compound & space group & case & theory & result \\
\hline
TaIr₄Cu₅ & P4/mmm & - & PBE & total magnetic moment per atom 0.00 μB per atom \\
CsCl-type LiMg & - & - & r2SCAN & cell volume per atom 20.2 A^3/atom \\
Ba₂CoRuO₆ & P-3m1 & double counting: fixed, kelvin: 600 & PBEsol+DMFT at 600 K with a fixed double counting & minimum of the magnetic-ion character at the VBM and at the CBM (DMFT, 0 if gapless or if the gap is set by a wide band) 14 % \\
ZrTiW & Imma & - & PBE & incompressibility 150 GPa \\
KLa₂CuS₆ & C2/c & - & r²SCAN+rVV10 & total magnetic moment per atom 0.00 μB per atom \\
YBe2F7 & C2/m & - & r2SCAN & E_form -3.81 eV/atom \\
LiMnPO₅ & R32 & - & r²SCAN+U & mass per unit volume 3.53 g/cm³; E_hull (compound itself excluded from the hull) 77 meV/atom \\
LiVSiO₄ & Cmcm & - & r²SCAN+U & largest site-resolved magnetic moment 1.52 μB; magnetisation μ_0M 0.00 T; energy change from FM to the most stable non-FM ordering -42 meV per magnetic atom \\